Crystal  System  Functional  Remark  max. Ar depth relative to the highest host atom (positive below, negative above) [Å]  Minimum projectile–H distance along the trajectory [Å]  Minimum projectile–Si distance along the trajectory [Å]  Energy of the most energetic Si recoil in the target [eV]  Energy of the most energetic H recoil in the target [eV]
H/Si(111) with one H atop every surface Si atom  one impact of a neutral 25 eV Ar atom, incident at 0° to the surface normal, trajectory 1.72 Å from H (height 1.5 Å above the top) and 1.72 Å from a top-level Si, 0 K slab  r²SCAN molecular dynamics  one trajectory, not a mean  4.41  2.10  1.75  4.05  0.83